Computed values

compound	space group	system	functional	remark	result
V10FeCo	I4/mmm	-	DFT (PBEsol)	-	average volume per atom 12.3 Å^3/atom
Al<sub>3</sub>Fe<sub>5</sub>	Cmmm, #65	uniaxial strain ∥ [001]: -1.5%	PBEsol+SOC	-	density of states N(E) averaged over approximately E<sub>F</sub> ± 0.2 eV 0.955 states/eV per atom; largest local magnetic moment (spin contribution) 1.993 Bohr magnetons; maximum absolute m<sub>orb</sub> over all atomic sites 0.037 Bohr magnetons
MnAuLi	I4mm	-	PET-OMat-S (machine-learned potential)	-	frequency of the lowest Γ-point optical mode (negative values denote imaginary frequencies) 149.2 cm⁻¹
CuPtWTi	Pm, #6	-	EV93	-	density of states N(E) averaged over approximately E<sub>F</sub> ± 0.2 eV 0.635 states/eV per atom
TiFeCo4	F-43m	-	PET-OMat-S (machine-learned potential)	-	bulk modulus B 170 GPa
Al<sub>4</sub>GaAs<sub>5</sub>	I-4m2, #119	-	vdW-DF-C09	doubtful	electron effective mass m* 0.32 m0
Ca2IrZnC	P4/mmm	-	PET-OMat-S (machine-learned potential)	-	average volume per atom 20.2 Å^3/atom
GaAlNi<sub>2</sub>Ir<sub>2</sub>Ca<sub>4</sub>	C2, #5	-	HISS	-	calculated E<sub>gap</sub> 0.00 eV
AlGa<sub>3</sub>PAs<sub>3</sub>	P3m1, #156	-	GW (G0W0 from PBEsol)	-	calculated E<sub>gap</sub> 1.61 eV
GaCu<sub>2</sub>Mn	P4/mmm, #123	-	DFT-LDA	-	density of states N(E) averaged over approximately E<sub>F</sub> ± 0.4 eV 0.476 states/eV per atom; largest local magnetic moment (spin contribution) 2.551 Bohr magnetons
Co<sub>8</sub>Cr	I4/mmm, #139	-	PET-OMat-S (machine-learned potential)	-	bulk modulus B 157 GPa
Mn<sub>2</sub>BaNP	Cmcm, #63	at a pressure of 5 GPa	DFT (PBEsol)	not the ground state	unit-cell parameter a 4.035 Å; lattice parameter b 10.50 Å; c-axis lattice parameter 6.600 Å; density ρ 6.939 g/cm3; ⟨d<sub>NN</sub>⟩ 2.079 Å; distance from nitrogen to the closest atom in its first coordination shell 1.793 Å
Ga<sub>3</sub>CuAs<sub>2</sub>Se<sub>2</sub>	P-4m2, #115	-	rev-vdW-DF2	without LO-TO splitting	top zone-centre optical mode 267 cm⁻¹
Cu2HgSnTe4	I-42m	-	PET-OMat-S (machine-learned potential)	-	formation energy per atom -0.16 eV per atom
BaNbAs2	R-3m	-	PET-OMAD-S (machine-learned potential)	-	average volume per atom 23.8 Å^3/atom
Mn<sub>3</sub>PO<sub>7</sub>	R3m, #160	-	TM	doubtful: it includes the strain energy of another functional's geometry	formation energy per atom -1.82 eV per atom